Simulation summary

compound	symmetry	theory	Re εr at 633 nm wavelength	imaginary permittivity ε″ at 633 nm
CaLa2YIr	P4/mmm	r2SCAN	-1.4	16